With r2SCAN with core polarisation, we obtain for NV (charge state −1) in diamond with a C-13 isotope fraction of 3.55% under an applied strain of (−1.8, −1.8, −1.8)% an a_iso(¹³C) at C1 of 156 MHz. Calculations on the NV⁻ center with one side and one back Sn atom in 3C-SiC containing 4.9% ¹³C and 2.5% ²⁹Si under (+2, +1, 0)% strain with VASP (HSE06) and PyCCE yield an a_iso(¹³C) at C1 of 112 MHz, a number of nuclear memories per center of 0.729 and a T_2,Ramsey of 1.18 µs.